Simulation summary

According to optB88-vdW, the (010) face of ordered Ga0.2Al0.8As (space group Cm, no. 8) (thickness t = 8.0 Å) (remark: doubtful: it includes the strain energy of another functional's geometry) has a surface energy of 0.85 J/m².

At the DFT-PBEsol level, the (010) face of In2GaAs3 (space group Imm2, no. 44) (thickness t = 12.6 Å) shows a surface energy of 0.57 J/m².

At the PET-OMat-S (machine-learned potential) level, the (11-20) face of CdGeN2 (space group P3m1, no. 156) (thickness t = 9.8 Å) shows a surface energy of 0.46 J/m².

According to MEAM (force field), the (010) face of MoPt2-type VPt2 (thickness t = 3.8 Å) has a surface energy of 3.13 J/m².

According to PET-OMat-S (machine-learned potential), the (100) face of ordered Ta0.5Nb0.5Ru (space group P2/m, no. 10) (thickness t = 9.0 Å) has a surface energy of 2.15 J/m².

At the DFT-PBE level, the (110) face of NbMn2Al (space group Fm-3m, no. 225) (thickness t = 4.2 Å) shows a surface energy of 2.16 J/m².

According to MEAM (force field), the (101) surface of MnFe (space group P4/mmm) (9.9 Å film) has a surface energy of 1.65 J/m².

At the revPBE level, the (11-20) face of Hg2PBr (space group R3m, no. 160) (thickness t = 4.3 Å) shows a surface energy of 0.08 J/m².

According to SevenNet-l3i5+D3(BJ) (machine-learned potential), the (100) face of tetragonal YOCl (space group P4/nmm, no. 129) (thickness t = 3.9 Å) has a surface energy of 0.54 J/m².

At the MACE-MPA-0 (machine-learned potential) level, the (11-20) face of HgZrS3 (space group R-3c, no. 167) (thickness t = 9.9 Å) shows a surface energy of 0.29 J/m².

At the PET-MAD-S 1.6 (machine-learned potential) level, the (001) face of Ta2VSi6 (space group C222, no. 21) (thickness t = 19.4 Å) shows a surface energy of 2.37 J/m².

According to DFT-PBEsol, the (010) face of LaAsTe (space group Pnma, no. 62) (thickness t = 6.2 Å) has a surface energy of 1.05 J/m².